Calculated properties

bare Ru(10-10), recoil ejection of Ru from the surface, kick 25° from the outward normal at a random open azimuth to the Ru atom, which has 8 Ru-Ru bonds to the surface and is outermost, 0.92 nm² cell at 0 K, one trajectory after a recoil of 11.24 eV by r2SCAN molecular dynamics → elevation of Ru relative to its starting height at an elapsed time of 12.9 fs 0.53 Å, elevation of Ru relative to its starting height at an elapsed time of 25.44 fs 1.01 Å, elevation of Ru relative to its starting height at an elapsed time of 41.23 fs 1.56 Å, elevation of Ru relative to its starting height at an elapsed time of 56.03 fs 2.01 Å, elevation of Ru relative to its starting height at an elapsed time of 75 fs 2.51 Å, elevation of Ru relative to its starting height at an elapsed time of 98.89 fs 3.02 Å